Computed values

Crystal	Space group	Case	Functional	Remark	Energy change of the overall reaction per etched atom [eV]
F-covered amorphous Al2O3 (7.2 F atoms/nm²)	-	reaction Al* + 3 F* + 3 Hacac(g) → Al vacancy + Al(acac)3(g) + 3 HF(g) at a top Al atom (originally bonded to 2 O and 2 F), 1.11 nm² surface cell	r2SCAN+rVV10	this method missed its lab check on which materials etch; one patch of a glass that a learned potential made; the surface is metastable, as it has a lower form	2.11
β-ZrF4(100)	-	reaction Zr* + 4 F* + HI(g) → Zr vacancy + ZrF3I(g) + HF(g) at a top Zr atom (originally bonded to 6 F), 1.54 nm² cell	rev-vdW-DF2//r2SCAN+rVV10	r2SCAN+rVV10 missed its lab check on which materials etch	2.93
CoCl2 in its bulk form	R-3m	etch reaction CoCl2(s) + 2 HBr(g) → CoBr2(g) + 2 HCl(g)	HSE06-D3(BJ)//r2SCAN+rVV10	only r2SCAN+rVV10 has a lab check's verdict	2.06
five-coordinate site of α-AlF3(01-12)	-	reaction Al* + 3 F* + Hacnac(g) → Al vacancy + AlF2(acnac)(g) + HF(g) (acnac = 4-iminopent-2-en-2-olate) at a top Al atom (originally bonded to 5 F), 1.92 nm² surface cell	RPBE//r2SCAN+rVV10	r2SCAN+rVV10 missed its lab check on which materials etch	2.45
(001) SnF4	-	reaction Sn* + 4 F* + 3 HCl(g) → Sn vacancy + SnFCl3(g) + 3 HF(g) at a top Sn atom (originally bonded to 6 F), 1.65 nm² surface cell	rev-vdW-DF2//r2SCAN+rVV10	r2SCAN+rVV10 missed its lab check on which materials etch	2.13
(111) SrF2	-	reaction Sr* + 2 F* + Si(CH3)3(OCH3)(g) → Sr vacancy + SrF(OCH3)(g) + SiF(CH3)3(g) at a top Sr atom (originally bonded to 7 F), 1.29 nm² surface cell	r2SCAN+rVV10	this method missed its lab check on which materials etch	6.96
CuCl2 in its bulk form	C2/m	etch reaction CuCl2(s) + 2 NH3(g) → CuCl2(NH3)2(g)	rev-vdW-DF2//r2SCAN+rVV10	only r2SCAN+rVV10 has a lab check's verdict	-0.42
HfF4 in its bulk form	C2/c	etch reaction HfF4(s) + 2 HCl(g) → HfF2Cl2(g) + 2 HF(g)	HSE06-D3(BJ)//r2SCAN+rVV10	only r2SCAN+rVV10 has a lab check's verdict	2.63